| crystal | symmetry | measured | method | result |
|---|---|---|---|---|
| KAu3In4 | P4/mmm | - | r2SCAN meta-GGA | shear modulus μ 14 GPa; Young's modulus (Y) 39 GPa |
| monoclinic Al₂Si₂O₇ | C2/c, monoclinic | - | Boltzmann equation in r²SCAN | fractional contribution of intermode tunnelling to κ_ph at room temperature from the phonon Boltzmann equation in r2SCAN 2.49 %; ratio of κ_L in the most conductive direction to that in the least conductive at room temperature (Boltzmann transport, r²SCAN) 1.20; r2SCAN BTE phonon thermal conductivity κ_ph in the direction of poorest heat conduction at room temperature 20.09 W m-1 K-1; mean relative spectral width of the phonon modes at room temperature from Boltzmann transport theory at the r²SCAN level 0.74 %; mean phonon thermal conductivity at room temperature calculated with the r2SCAN functional 21.8 W m-1 K-1 |
| n = 3 Ruddlesden–Popper Sr₄Ti₃O₁₀ | - | - | r²SCAN+U+rVV10 | bulk modulus B_0 167 GPa |
| rhombohedral TlHfTe₂ | R3̄m, rhombohedral | - | G₀W₀@r²SCAN | reduction in band dispersion at E_F by G₀W₀ corrections to r²SCAN -3 %; occupied bandwidth from G₀W₀ on top of r²SCAN 8.47 eV; quasiparticle residue Z_F at the Fermi surface in G₀W₀ starting from r2SCAN 0.692 |
| TaBO4 | I41/amd | density = 7.86 g/cm³ (behierite) | rev-vdW-DF2 | mass density 7.91 g/cm^3; energy above the convex hull of competing phases -77 meV per atom |
| orthorhombic Ni₃(AsO₄)₂ | - | - | Meep, on r²SCAN+U with the gap of HSE06 | extinction ratio of the wire-grid polariser at a wavelength of 193 nm 19.6 dB; wire grid polarizer transmission (193 nm) 38 % |
| orthorhombic Rh₂SnSb | Pmc2₁, orthorhombic | - | r2SCAN meta-GGA | mass density 9.97 g/cm^3; energy above the convex hull of competing phases -22 meV per atom; cohesive energy E_c 4.70 eV per atom; DOS at the Fermi level 0.17 per eV per atom |
| Sm3WO6Cl3 | P63/m | - | r²SCAN+rVV10 | shear modulus μ 64 GPa; Young's modulus (Y) 161 GPa |